Computed values

compound  space group  theory  result
monoclinic Ca2RhSi2  C2/m, no. 12  r2SCAN  per-atom electron population of the occupied Rh(4d) states 8.5; Rh 4d-band center vs. E_F (occupied states) -2.90 eV; per-atom electron population of the occupied Si(3p) states 3.4; Si 3p-band center vs. E_F (occupied states) -2.53 eV
C8H12N2O3  P21  r2SCAN+rVV10  per-atom electron population of the occupied C(2p) states 2.6; C 2p-band center vs. VBM (occupied states) -5.16 eV; per-atom electron population of the occupied H(1s) states 0.7; H 1s-band center vs. VBM (occupied states) -5.43 eV; per-atom electron population of the occupied O(2p) states 4.7; O 2p-band center vs. VBM (occupied states) -2.97 eV
rhombohedral C9H18AgClN6S3  R3c, no. 161  r2SCAN+rVV10  per-atom electron population of the occupied Ag(4d) states 9.9; Ag 4d-band center vs. VBM (occupied states) -2.26 eV; per-atom electron population of the occupied C(2p) states 2.6; C 2p-band center vs. VBM (occupied states) -6.17 eV; per-atom electron population of the occupied N(2p) states 3.8; N 2p-band center vs. VBM (occupied states) -6.34 eV
tetragonal U3Si2  P4/mbm, no. 127  r2SCAN  per-atom electron population of the occupied U(6d) states 2.8; U 6d-band center vs. E_F (occupied states) -2.04 eV; per-atom electron population of the occupied U(5f) states 2.8; U 5f-band center vs. E_F (occupied states) -0.66 eV; per-atom electron population of the occupied Si(3p) states 2.5; Si 3p-band center vs. E_F (occupied states) -2.53 eV